Computed values

Within RPBE ΔSCF on r²SCAN+rVV10 geometries, a C atom (in C9H15Pt; bonded to 3 H and Pt; one of 3 alike) of the adsorbed product of the step Pt(MeCp)Me3 → C9H15Pt* + H* (Pt(MeCp)Me3 dissociates at a C-H bond of the ring's methyl) on pristine Ru(0001) (surface concentration Γ = 0.99 nm⁻²) (remark: not checked against measurements; the product may have lower forms; a charge-transfer final state, so the main line may lie higher) is found to have a ΔBE(C 1s) vs. C bonded to 3 H and Pt in MeCpPtMe3(g), after adding the work function Φ of the adsorbate-free surface of 0.02 eV. Within HSE06 ΔSCF on r²SCAN+rVV10 geometries, a C atom (in a molecule with no bond to the surface; bonded to 2 O and C) of intact adsorbed EtCOOH on amorphous SiO2 with 4.1 OH per nm² (coverage 0.69 per nm²) (remark: not checked against measurements; one small patch, and a learned potential made the glass; the surface is metastable, as it has a lower form) is found to have a core-level C 1s binding-energy shift (relative to C bonded to 2 O and C in gaseous EtCOOH) of -0.38 eV. A C atom (in C9H17N2Zr; bonded to H, 2 C and Zr; one of 5 alike) of reacted ZrCp(NMe2)3 (split into C9H17N2Zr (on Mo and O) and C2H6N (on Mo)) on p(2×1)-O/Mo(110) (0.5 ML, threefold hollow) (surface concentration Γ = 0.89 nm⁻²) was studied in RPBE ΔSCF on r²SCAN+rVV10 geometries (remark: not checked against measurements; other products may be lower), where its core-level C 1s binding-energy shift (relative to C bonded to H, 2 C and Zr in gaseous ZrCp(NMe2)3, after adding the adsorbate-free surface's work function) equals 0.06 eV. A C_O-C_O pair in α-aluminium oxide (charge -2, atom: C with 4 Al at 1.89 to 2.05 Å and 1 C at 1.90 Å, part of the defect) was studied in r²SCAN ΔSCF (remark: such values missed their lab check; less sure, as charge may have moved towards the hole), where its C 1s core-level binding energy shift relative to substitutional C on the Al site in charge state +1 equals -11.90 eV and its final-state contribution to the C 1s core-level shift relative to C on the Al site in charge state +1 equals -0.89 eV.